DFT results

HSE06 predicts that a (100) film of ScPd2Cu (about 10 Å thick ({110} on the underlying tetragonal axes), with Mn for the outermost Cu) has a density of electronic states g(E) within roughly 0.2 eV on either side of the Fermi level of 0.430 states/eV per atom, a spin polarization around the Fermi energy of -8.50 % and a maximum local spin moment of 4.575 Bohr magnetons.
r2SCAN predicts that a (100) surface slab of AlB2P2As (thickness ≈ 9 Å, indices referred to the ordered cell, N substituted for the outermost As) has a density of electronic states g(E) within roughly 0.2 eV on either side of the Fermi level of 0.112 states/eV per atom.
HSE06 gives the Sr3Ti2O6(101) surface in I4/mmm, #139 (film thickness 3.8 Å) a density of electronic states g(E) within roughly 0.2 eV on either side of the Fermi level of 0.744 states/eV per atom.
PBEsol gives the VWMo2Si8(010) surface in Cmm2, #35 (film thickness 3.9 Å) a density of electronic states g(E) within roughly 0.2 eV on either side of the Fermi level of 1.158 states/eV per atom.